First-principles data

spinel CdY2S4 (Fd-3m, #227), +3% biaxial strain in the (001) plane by DFT (r2SCAN) -> lowest zone-centre optic mode frequency (negative when imaginary) 58.06 1/cm, average high-frequency dielectric constant 5.526, direction-averaged n(0) 2.351
MoTa (Cmmm, #65), +3.6% shear strain between [100] and [010] by PET-MAD-S 1.6 (machine-learned potential) -> lowest zone-centre optic mode frequency (negative when imaginary) 142.9 1/cm
zinc-blende SiGe (F-43m), -1.6% biaxial strain in the (110) plane by PET-MAD-S 1.6 (machine-learned potential) -> lowest zone-centre optic mode frequency (negative when imaginary) 416.3 1/cm
LuBi2N3 (Immm) by MACE-MPA-0 (machine-learned potential) -> lowest zone-centre optic mode frequency (negative when imaginary) -230.6 1/cm
CuPt-ordered Ga0.5Al0.5As by DFT (PBE) -> lowest zone-centre optic mode frequency (negative when imaginary) 66.22 1/cm
Rb2Mg2SbBi (P4mm), -1% uniaxial strain along [001] by PET-MAD-S 1.6 (machine-learned potential) -> lowest zone-centre optic mode frequency (negative when imaginary) 60.18 1/cm
Ge, free-standing 2D crystal by PBE+D3(BJ) -> lowest zone-centre optic mode frequency (negative when imaginary) -137.3 1/cm
Pd2LaGe2 (I4/mmm, #139), at 6 GPa by DFT (PBE) -> lowest zone-centre optic mode frequency (negative when imaginary) 59.60 1/cm
CaF2-type CoSi2, -0.75% biaxial strain in the (001) plane by DFT (PBE) -> lowest zone-centre optic mode frequency (negative when imaginary) 317.5 1/cm
D019 YAl3 (P63/mmc), -3.6% biaxial strain in the (0001) plane by DFT-LDA -> lowest zone-centre optic mode frequency (negative when imaginary) 143.9 1/cm
MgGeNP (P3m1, #156) by DFT (PBEsol) -> lowest zone-centre optic mode frequency (negative when imaginary) 136.3 1/cm
W2MoSi6 (C222), +0.5% biaxial strain in the (100) plane by PET-OMAD-S (machine-learned potential) -> lowest zone-centre optic mode frequency (negative when imaginary) 143.6 1/cm
Al3PAs2 (Imm2, #44) by GFN1-xTB (tight binding) -> lowest zone-centre optic mode frequency (negative when imaginary) 67.65 1/cm
Mo3Ti2HfN6 (P3m1, #156) by SevenNet-l3i5 (machine-learned potential) (remark: doubtful: it relaxed to a cell whose proportions differ from the given one's by over 8%) -> lowest zone-centre optic mode frequency (negative when imaginary) -62.62 1/cm
Au3Fe3O8 (R32, #155) by PET-OMat-S (machine-learned potential) -> lowest zone-centre optic mode frequency (negative when imaginary) -107.4 1/cm
YScInN3 (P3m1) by PET-MAD-S 1.6 (machine-learned potential) -> lowest zone-centre optic mode frequency (negative when imaginary) 112.3 1/cm
Ru2SrBaO6 (Imm2, #44) by SevenNet-0 (machine-learned potential) -> lowest zone-centre optic mode frequency (negative when imaginary) 48.04 1/cm
SnHg2S3 (Immm) by PET-MAD-S 1.6 (machine-learned potential) -> lowest zone-centre optic mode frequency (negative when imaginary) -33.45 1/cm
Be2HgCdSe4 (P3m1, #156) by PET-OMat-S (machine-learned potential) -> lowest zone-centre optic mode frequency (negative when imaginary) 28.01 1/cm
ordered Ta0.5Nb0.5N (Imm2, #44) by PET-OMAD-S (machine-learned potential) -> lowest zone-centre optic mode frequency (negative when imaginary) 215.6 1/cm
AlCoMnV (F-43m, #216), on the lattice of NbMnCoAl by SevenNet-0 (machine-learned potential) -> lowest zone-centre optic mode frequency (negative when imaginary) 100.5 1/cm
SrK4Se2I2 (P4/mmm, #123) by PET-OMat-S (machine-learned potential) -> lowest zone-centre optic mode frequency (negative when imaginary) -60.15 1/cm
Cd4S2SeTe (Pm, #6) by DFT (PBEsol) -> lowest zone-centre optic mode frequency (negative when imaginary) 23.77 1/cm
BiNaF2Br2 (P4mm, #99), +2% biaxial strain in the (001) plane by DFT (PBE) -> lowest zone-centre optic mode frequency (negative when imaginary) -58.87 1/cm